DFT results

HZO (HfZrO4) in Pc, Cu at the Hf position (Cu_Hf), net spin 3 μB at charge 0 and 2 μB at charge -1 / HISS (remark: the same atoms are lower as another defect; the spin is unsure; a lower electronic state was found; the host also self-traps holes; such values missed their lab check) / vertical emission energy if radiative (hole capture at charge -1) 0.26 eV / vertical photoionization energy (hole release from charge 0) 2.85 eV
one extra H2O molecule (intact or dissociated into two OH groups) in amorphous In-Ga-Zn-O (In:Ga:Zn = 4:1:1), at a site beside a void where it rests at charge 0 as two hydroxyls, with O bonded to Ga at 1.86 Å, In at 2.19 Å, and O bonded to Zn at 2.10 Å, In at 2.25 Å, In at 2.27 Å, Fermi level at the conduction band minimum, against water vapour / HSE06 (relaxed in HSE06) (remark: a learned potential made the glass; not checked against measurements, and a related check on crystals missed; without dispersion; one site in one model) / formation energy (charge 0) -0.73 eV
gas-phase reaction Zn(C2H5)F → ZnHF + C2H4 / RPBE//PBE0-D3(BJ) (remark: the same calculation in ωB97M-V missed its lab check on main-group barriers) / activation enthalpy at 298 K (one step) 224.9 kJ/mol
Ir4LaB4 in P42/n, r2SCAN structure / LAK + Boltzmann transport with a constant mean free path (remark: the same calculation in r2SCAN missed its lab check; so anisotropic that a polycrystal's value can lie far from the mean) / apparent carrier density from the size of the mean Hall coefficient at 295 K 0.754 ×10²² cm⁻³ / Hall mobility at 295 K per nm of mean free path 2.79 cm²/(V s)